Simulation summary

Compound; Space group; Case; Functional; Remark; Ionization potential [eV]; observed
rock-salt strontia; No. 225; (001) slab, film thickness 7.8 Å; PBEsol; -; 3.7; -
indium monosulfide; No. 194; isolated sheet, thickness of 4 layers; r²SCAN+D4; -; 6.2; -
MgZnO2; No. 123; (110) slab, film thickness 6.4 Å; PBE+D4; -; 4.4; -
SnSSe; No. 186; isolated sheet, thickness of 4 layers; HSE06@PBE; doubtful; 6.9; -
Cd3Hg3S3TeSe2; No. 157; (10-10) slab, film thickness 6.4 Å; PBEsol; -; 5.7; -
tetragonal gamma-lithium metaaluminate; -; (001) slab, film thickness 6.3 Å; PBEsol; -; 6.4; -
9R-ZnS; R3m; (11-20) surface, 3.8 Å film; LDA; -; 6.2; ZnS (phase not stated): ionisation energy = 7.6 eV
zinc-blende gallium(III) nitride; -; (110) slab, film thickness 9.5 Å; HSE06@PBE; -; 6.7; "GaN (P63mc): ionisation energy = 7.5 eV (p-type; sum of electron affinity and band gap)"